Relaxed structures from a DFT study of interstitial Ag at the 90° Shockley partial in Si (Fd-3m)

They can include metastable forms and reference structures, such as a clean host or a free molecule. Learned potentials proposed many of the starting structures, and made any amorphous part.

The defect in the dipole's cell (AgSi576, net moment 1 μB), relaxed in r2SCAN:
577
Lattice="18.8602 -18.9094 0.0129 21.0645 18.9094 -0.0214 0 0 15.3992" pbc="T T T"
Si 19.643 -16.149 0.018
Si 21.831 -15.347 0.019
Si 15.073 -12.994 0.014
Si 21.739 -12.99 0.013
Si 17.293 -12.203 0.016
Si 23.924 -12.16 0.012
Si 10.555 -9.853 0.015
Si 17.258 -9.84 0.012
Si 23.898 -9.819 0.009
Si 19.482 -9.059 0.012
Si 19.506 -6.703 0.012
Si 26.124 -6.697 0.001
Si 8.261 -5.881 0.009
Si 15.069 -5.894 0.005
Si 21.73 -5.919 0.009
Si 28.338 -5.929 0.023
Si 21.822 -3.567 0.01
Si 28.383 -3.581 0.037
Si 15.167 -3.53 0.005
Si 3.681 -2.756 0.019
Si 17.438 -2.757 0.005
Si 24.049 -2.793 0.004
Si 17.736 -0.409 0.013
Si 1.086 0.398 0.029
Si 19.97 0.399 -0.005
Si 20.262 2.746 0.007
Si 34.022 2.711 0.015
Si 7.341 2.791 0.001
Si 13.745 2.894 0.017
Si 22.511 3.544 0.007
Si 15.955 3.603 0.008
Si 36.231 3.551 0.004
Si 16.017 5.938 0.009
Si 22.621 5.902 0.005
Si 29.37 5.878 0.018
Si 18.228 6.708 0.003
Si 24.864 6.682 0.007
Si 31.622 6.66 -0.002
Si 24.895 9.049 0.003
Si 11.643 9.063 -0.009
Si 18.25 9.054 0.005
Si 13.849 9.823 0.024
Si 20.457 9.848 -0.002
Si 27.129 9.833 0.013
Si 20.423 12.204 -0.005
Si 27.105 12.207 0
Si 16.024 12.933 -0.01
Si 22.632 12.995 -0.006
Si 22.538 15.354 -0.008
Si 18.11 16.132 -0.011
Si 30.602 -2.863 0.149
Si 3.351 -0.397 0.08
Si 7.631 0.428 0.071
Si 29.337 3.478 0.056
Si 13.827 12.156 0.056
Si 13.349 0.612 0.263
Si 31.168 -0.629 0.649
Si 11.135 0.617 1.255
Si 33.368 -0.602 1.664
Si 11.72 -3.424 1.805
Si 10.579 2.868 1.76
Si 16.329 -16.144 1.942
Si 18.529 -15.343 1.944
Si 18.424 -12.988 1.938
Si 25.025 -12.959 1.923
Si 13.9 -12.25 1.937
Si 20.631 -12.198 1.937
Si 13.894 -9.859 1.929
Si 20.595 -9.844 1.933
Si 27.186 -9.819 1.907
Si 16.132 -9.062 1.939
Si 29.404 -9.094 1.926
Si 9.432 -9.037 1.942
Si 22.803 -9.045 1.935
Si 29.398 -6.774 1.933
Si 16.163 -6.686 1.941
Si 22.826 -6.697 1.933
Si 9.436 -6.634 1.929
Si 18.408 -5.91 1.938
Si 25.041 -5.916 1.927
Si 11.687 -5.822 1.869
Si 25.123 -3.566 1.931
Si 4.835 -3.533 1.948
Si 18.51 -3.547 1.942
Si 33.749 -2.898 1.925
Si 20.757 -2.755 1.933
Si 14.055 -2.701 1.909
Si 21.022 -0.402 1.921
Si 27.565 -0.429 1.905
Si 23.279 0.393 1.89
Si 37.72 0.406 1.917
Si 23.614 2.738 1.924
Si 4.077 2.761 1.933
Si 16.969 2.753 1.937
Si 32.738 3.394 1.932
Si 19.196 3.545 1.934
Si 25.903 3.507 1.94
Si 6.228 3.609 1.905
Si 12.713 3.73 1.922
Si 32.725 5.809 1.921
Si 19.3 5.9 1.929
Si 25.989 5.88 1.925
Si 12.736 6.037 1.931
Si 14.951 6.737 1.935
Si 21.524 6.697 1.928
Si 8.343 6.768 1.862
Si 28.267 9.037 1.937
Si 14.955 9.065 1.945
Si 21.557 9.057 1.926
Si 17.155 9.844 1.93
Si 23.781 9.848 1.925
Si 17.12 12.186 1.929
Si 23.757 12.212 1.923
Si 19.311 12.987 1.922
Si 25.98 13.01 1.926
Si 19.215 15.337 1.914
Si 21.399 16.143 1.915
Si 21.089 18.502 1.927
Si 31.593 -6.013 2.019
Si 27.337 -2.787 1.957
Si 7.058 -2.705 1.956
Si 14.529 -0.374 2.009
Si 4.481 0.415 2
Si 16.747 0.399 1.962
Si 30.391 2.655 2.042
Si 28.249 6.641 1.965
Si 31.573 -3.688 2.087
Si 6.794 -0.339 2.107
Si 29.806 0.331 2.319
Si 11.235 -0.341 3.462
Si 34.263 0.343 3.684
Si 9.47 3.684 3.695
Si 26.088 -9.071 3.84
Si 12.776 -9.029 3.846
Si 12.791 -6.631 3.824
Si 10.659 -2.648 3.753
Si 24.283 -0.41 3.832
Si 36.574 -0.417 3.783
Si 1.107 0.406 3.847
Si 26.493 0.38 3.803
Si 33.991 2.709 3.829
Si 13.687 2.782 3.828
Si 22.52 3.541 3.85
Si 36.215 3.535 3.835
Si 22.63 5.904 3.848
Si 9.451 6.008 3.764
Si 24.875 6.691 3.847
Si 24.911 9.065 3.846
Si 20.415 12.193 3.847
Si 27.148 12.256 3.846
Si 22.622 12.985 3.845
Si 22.521 15.342 3.84
Si 18.109 16.145 3.836
Si 19.65 -16.145 3.869
Si 21.835 -15.341 3.87
Si 15.066 -13.008 3.858
Si 21.735 -12.991 3.862
Si 17.29 -12.212 3.861
Si 23.927 -12.194 3.858
Si 10.549 -9.867 3.862
Si 23.888 -9.852 3.856
Si 17.261 -9.848 3.859
Si 19.486 -9.062 3.858
Si 19.516 -6.703 3.857
Si 26.088 -6.744 3.851
Si 28.302 -6.038 3.853
Si 15.051 -5.871 3.864
Si 21.739 -5.908 3.856
Si 8.323 -5.801 3.863
Si 28.32 -3.73 3.862
Si 21.839 -3.554 3.853
Si 34.818 -3.612 3.878
Si 15.124 -3.495 3.871
Si 8.312 -3.387 3.853
Si 3.656 -2.766 3.864
Si 24.064 -2.763 3.851
Si 17.414 -2.746 3.868
Si 3.338 -0.405 3.87
Si 17.714 -0.398 3.926
Si 13.431 0.425 3.901
Si 19.981 0.395 3.88
Si 20.272 2.746 3.857
Si 26.987 2.705 3.887
Si 7.296 2.893 3.856
Si 15.905 3.551 3.858
Si 29.361 5.828 3.915
Si 15.995 5.903 3.858
Si 31.61 6.639 3.854
Si 18.211 6.685 3.853
Si 11.643 6.774 3.851
Si 18.24 9.035 3.85
Si 11.638 9.094 3.858
Si 13.856 9.815 3.877
Si 20.447 9.837 3.851
Si 27.151 9.865 3.855
Si 13.841 12.137 3.908
Si 16.019 12.954 3.86
Si 30.457 -2.87 4.019
Si 29.322 3.431 3.986
Si 7.705 0.603 4.123
Si 29.895 -0.623 4.541
Si 9.908 0.608 5.124
Si 27.685 -0.616 5.534
Si 10.447 2.852 5.628
Si 11.709 -3.434 5.739
Si 33.415 -0.432 5.71
Si 37.7 0.397 5.704
Si 8.357 6.748 5.714
Si 21.106 18.51 5.742
Si 16.302 -16.154 5.786
Si 18.51 -15.355 5.791
Si 18.414 -12.997 5.789
Si 25.024 -12.944 5.796
Si 13.941 -12.205 5.783
Si 20.623 -12.207 5.788
Si 20.586 -9.852 5.786
Si 13.914 -9.829 5.77
Si 27.193 -9.829 5.76
Si 22.793 -9.061 5.78
Si 29.398 -9.064 5.793
Si 9.431 -9.044 5.789
Si 16.149 -9.048 5.781
Si 16.178 -6.682 5.778
Si 22.812 -6.715 5.782
Si 29.393 -6.741 5.801
Si 9.435 -6.644 5.785
Si 31.599 -6.003 5.84
Si 18.421 -5.908 5.781
Si 25.022 -5.945 5.776
Si 11.681 -5.831 5.763
Si 4.819 -3.55 5.779
Si 18.527 -3.55 5.78
Si 25.08 -3.61 5.781
Si 27.289 -2.898 5.77
Si 20.774 -2.754 5.781
Si 33.701 -2.795 5.78
Si 7.028 -2.708 5.77
Si 14.016 -2.695 5.819
Si 21.057 -0.406 5.793
Si 4.321 0.409 5.821
Si 16.584 0.406 5.849
Si 23.292 0.404 5.776
Si 16.955 2.747 5.786
Si 4.081 2.773 5.782
Si 23.601 2.752 5.782
Si 19.191 3.537 5.779
Si 25.871 3.534 5.787
Si 32.859 3.511 5.786
Si 6.238 3.631 5.8
Si 12.66 3.584 5.754
Si 12.704 5.929 5.762
Si 19.298 5.895 5.777
Si 25.975 5.899 5.78
Si 32.786 5.885 5.774
Si 14.917 6.692 5.783
Si 21.525 6.687 5.774
Si 28.23 6.67 5.808
Si 14.938 9.032 5.797
Si 21.557 9.048 5.773
Si 28.26 9.054 5.786
Si 17.146 9.814 5.775
Si 23.781 9.836 5.773
Si 17.122 12.156 5.77
Si 23.752 12.2 5.768
Si 19.307 12.986 5.77
Si 25.972 12.995 5.769
Si 19.217 15.343 5.764
Si 21.404 16.147 5.765
Si 31.575 -3.679 5.89
Si 6.529 -0.374 5.883
Si 14.263 -0.334 5.948
Si 30.636 2.683 5.888
Si 31.232 0.373 6.167
Si 9.814 -0.372 7.309
Si 26.761 0.338 7.541
Si 10.408 -2.68 7.596
Si 24.442 -0.411 7.642
Si 34.517 0.371 7.599
Si 9.466 3.676 7.587
Si 9.442 5.998 7.641
Si 19.643 -16.148 7.717
Si 21.831 -15.347 7.718
Si 15.073 -12.994 7.713
Si 21.739 -12.99 7.713
Si 17.294 -12.201 7.716
Si 23.924 -12.161 7.712
Si 10.551 -9.861 7.716
Si 17.261 -9.836 7.712
Si 23.897 -9.819 7.708
Si 19.486 -9.052 7.711
Si 12.785 -9.05 7.697
Si 26.105 -9.038 7.685
Si 12.814 -6.665 7.674
Si 19.516 -6.693 7.712
Si 26.123 -6.699 7.701
Si 8.26 -5.881 7.709
Si 15.069 -5.896 7.705
Si 21.743 -5.903 7.709
Si 28.336 -5.931 7.722
Si 28.378 -3.586 7.731
Si 34.809 -3.635 7.679
Si 8.185 -3.508 7.698
Si 15.167 -3.53 7.705
Si 21.846 -3.545 7.71
Si 3.681 -2.756 7.718
Si 17.439 -2.757 7.706
Si 24.079 -2.753 7.702
Si 17.738 -0.408 7.714
Si 36.727 -0.411 7.66
Si 1.087 0.398 7.727
Si 19.975 0.396 7.698
Si 20.263 2.745 7.708
Si 27.023 2.698 7.67
Si 34.018 2.707 7.712
Si 7.341 2.791 7.701
Si 13.744 2.895 7.717
Si 29.33 3.44 7.741
Si 22.513 3.543 7.708
Si 15.954 3.604 7.708
Si 36.227 3.551 7.703
Si 29.363 5.836 7.718
Si 16.017 5.939 7.709
Si 22.62 5.901 7.704
Si 31.61 6.648 7.698
Si 11.646 6.741 7.682
Si 18.228 6.708 7.703
Si 24.863 6.681 7.707
Si 24.894 9.048 7.703
Si 11.642 9.063 7.689
Si 18.25 9.054 7.703
Si 13.85 9.82 7.721
Si 20.457 9.847 7.698
Si 27.129 9.832 7.712
Si 13.828 12.152 7.75
Si 20.424 12.203 7.694
Si 27.104 12.207 7.7
Si 16.021 12.939 7.685
Si 22.632 12.995 7.694
Si 22.538 15.354 7.69
Si 18.105 16.133 7.686
Si 30.593 -2.856 7.849
Si 3.352 -0.397 7.779
Si 7.631 0.428 7.771
Si 13.346 0.613 7.963
Si 31.136 -0.612 8.347
Si 11.134 0.617 8.955
Si 33.338 -0.609 9.356
Si 11.719 -3.423 9.505
Si 10.579 2.868 9.46
Si 16.328 -16.144 9.638
Si 18.529 -15.343 9.642
Si 18.425 -12.987 9.638
Si 25.024 -12.959 9.622
Si 13.899 -12.252 9.636
Si 20.632 -12.197 9.636
Si 13.894 -9.86 9.629
Si 20.597 -9.841 9.633
Si 27.185 -9.82 9.607
Si 16.132 -9.061 9.639
Si 29.403 -9.096 9.626
Si 9.432 -9.037 9.641
Si 22.805 -9.042 9.634
Si 29.397 -6.776 9.632
Si 16.165 -6.686 9.641
Si 22.83 -6.692 9.633
Si 9.436 -6.634 9.629
Si 18.411 -5.908 9.638
Si 25.046 -5.909 9.626
Si 11.687 -5.822 9.568
Si 25.133 -3.557 9.628
Si 4.834 -3.533 9.647
Si 18.515 -3.545 9.641
Si 33.748 -2.9 9.622
Si 20.764 -2.753 9.632
Si 14.055 -2.701 9.608
Si 21.043 -0.403 9.616
Si 27.6 -0.423 9.58
Si 23.314 0.391 9.568
Si 37.719 0.405 9.607
Si 23.623 2.739 9.623
Si 4.077 2.761 9.633
Si 16.968 2.754 9.637
Si 32.734 3.389 9.627
Si 19.195 3.544 9.634
Si 25.914 3.497 9.618
Si 6.228 3.608 9.604
Si 12.713 3.73 9.622
Si 32.724 5.805 9.618
Si 19.299 5.9 9.629
Si 25.991 5.873 9.621
Si 12.735 6.038 9.63
Si 14.951 6.737 9.634
Si 21.524 6.696 9.629
Si 8.342 6.767 9.562
Si 28.268 9.035 9.636
Si 14.955 9.064 9.644
Si 21.557 9.056 9.626
Si 17.155 9.844 9.627
Si 23.781 9.847 9.625
Si 17.12 12.186 9.622
Si 23.756 12.212 9.622
Si 19.311 12.986 9.62
Si 25.979 13.01 9.625
Si 19.214 15.337 9.61
Si 21.399 16.143 9.613
Si 21.088 18.502 9.622
Si 31.594 -6.024 9.712
Si 27.349 -2.782 9.657
Si 7.058 -2.705 9.655
Si 14.527 -0.374 9.708
Si 4.481 0.415 9.699
Si 16.744 0.4 9.66
Si 30.384 2.654 9.722
Si 28.25 6.638 9.655
Si 31.579 -3.703 9.769
Si 6.793 -0.339 9.806
Si 29.797 0.349 9.989
Si 11.234 -0.341 11.162
Si 34.274 0.339 11.359
Si 9.469 3.684 11.395
Si 26.088 -9.07 11.539
Si 12.778 -9.027 11.545
Si 26.089 -6.742 11.55
Si 12.793 -6.629 11.523
Si 24.067 -2.761 11.549
Si 10.659 -2.648 11.453
Si 24.291 -0.41 11.527
Si 36.582 -0.418 11.476
Si 1.106 0.406 11.544
Si 26.5 0.391 11.467
Si 33.993 2.704 11.521
Si 13.687 2.783 11.527
Si 22.523 3.539 11.547
Si 36.216 3.534 11.533
Si 22.631 5.903 11.549
Si 9.45 6.009 11.464
Si 24.877 6.687 11.543
Si 18.239 9.036 11.549
Si 24.911 9.062 11.545
Si 20.415 12.193 11.546
Si 27.147 12.256 11.545
Si 22.621 12.985 11.545
Si 22.52 15.341 11.539
Si 18.113 16.143 11.534
Si 19.649 -16.145 11.567
Si 21.835 -15.341 11.569
Si 15.066 -13.009 11.556
Si 21.735 -12.991 11.562
Si 17.29 -12.213 11.56
Si 23.927 -12.194 11.557
Si 10.551 -9.864 11.562
Si 23.889 -9.851 11.555
Si 17.262 -9.848 11.558
Si 19.486 -9.061 11.558
Si 19.517 -6.703 11.557
Si 28.304 -6.039 11.554
Si 15.052 -5.869 11.563
Si 21.74 -5.907 11.556
Si 8.323 -5.801 11.563
Si 28.326 -3.731 11.562
Si 21.842 -3.554 11.554
Si 34.825 -3.622 11.567
Si 15.125 -3.493 11.569
Si 8.311 -3.387 11.553
Si 3.656 -2.766 11.563
Si 17.416 -2.745 11.566
Si 3.337 -0.405 11.569
Si 17.717 -0.396 11.621
Si 13.43 0.425 11.601
Si 19.985 0.395 11.57
Si 20.273 2.746 11.556
Si 26.991 2.71 11.58
Si 7.296 2.893 11.556
Si 15.904 3.552 11.558
Si 29.363 5.838 11.607
Si 15.994 5.904 11.559
Si 31.612 6.643 11.55
Si 18.21 6.686 11.552
Si 11.643 6.773 11.552
Si 11.638 9.093 11.558
Si 13.857 9.813 11.576
Si 20.447 9.837 11.551
Si 27.15 9.865 11.552
Si 13.842 12.135 11.605
Si 16.022 12.947 11.556
Si 30.472 -2.894 11.702
Si 29.324 3.443 11.664
Si 7.705 0.603 11.823
Si 29.933 -0.64 12.167
Si 9.908 0.608 12.824
Si 27.675 -0.616 13.198
Si 10.446 2.852 13.327
Si 11.71 -3.433 13.438
Si 33.503 -0.461 13.404
Si 37.702 0.396 13.401
Si 8.357 6.749 13.414
Si 21.107 18.51 13.441
Si 16.303 -16.154 13.485
Si 18.511 -15.355 13.491
Si 18.414 -12.997 13.489
Si 25.024 -12.943 13.495
Si 13.945 -12.202 13.482
Si 20.623 -12.207 13.488
Si 20.586 -9.853 13.486
Si 13.916 -9.827 13.469
Si 27.194 -9.827 13.46
Si 22.794 -9.06 13.479
Si 29.399 -9.063 13.494
Si 9.431 -9.042 13.487
Si 16.15 -9.047 13.481
Si 16.177 -6.682 13.477
Si 22.812 -6.714 13.482
Si 29.396 -6.74 13.501
Si 9.435 -6.642 13.484
Si 31.604 -6.005 13.54
Si 18.419 -5.909 13.48
Si 25.024 -5.943 13.476
Si 11.682 -5.829 13.462
Si 4.819 -3.55 13.479
Si 18.524 -3.551 13.479
Si 25.082 -3.606 13.479
Si 27.298 -2.899 13.476
Si 20.77 -2.756 13.478
Si 33.72 -2.822 13.478
Si 7.028 -2.708 13.47
Si 14.017 -2.695 13.518
Si 21.046 -0.407 13.488
Si 4.32 0.409 13.52
Si 16.587 0.406 13.546
Si 23.274 0.405 13.459
Si 16.956 2.748 13.485
Si 23.6 2.75 13.482
Si 4.081 2.773 13.482
Si 19.191 3.538 13.478
Si 25.867 3.538 13.476
Si 32.881 3.52 13.483
Si 6.237 3.631 13.5
Si 12.66 3.584 13.454
Si 12.704 5.929 13.462
Si 19.298 5.897 13.477
Si 25.977 5.902 13.479
Si 32.789 5.893 13.472
Si 14.917 6.694 13.484
Si 21.525 6.688 13.474
Si 28.229 6.678 13.499
Si 14.938 9.033 13.498
Si 21.557 9.048 13.473
Si 28.26 9.059 13.484
Si 17.146 9.813 13.475
Si 23.782 9.835 13.472
Si 17.123 12.155 13.47
Si 23.752 12.2 13.467
Si 19.307 12.986 13.469
Si 25.972 12.995 13.469
Si 19.218 15.343 13.463
Si 21.405 16.147 13.465
Si 31.582 -3.682 13.586
Si 6.528 -0.374 13.582
Si 14.265 -0.334 13.646
Si 30.652 2.706 13.555
Si 31.325 0.358 13.763
Ag 29.079 0.793 14.926
Si 9.815 -0.372 15.009
Si 10.409 -2.68 15.295
Si 26.608 0.337 15.283
Si 34.54 0.38 15.307
Si 9.466 3.676 15.287
Si 9.442 5.999 15.341
Si 12.789 -9.045 15.396
Si 26.106 -9.037 15.385
Si 12.816 -6.662 15.374
Si 34.816 -3.643 15.387
Si 8.186 -3.508 15.397
Si 24.328 -0.46 15.351
Si 36.743 -0.412 15.365
Si 26.987 2.718 15.381
Si 11.647 6.74 15.382
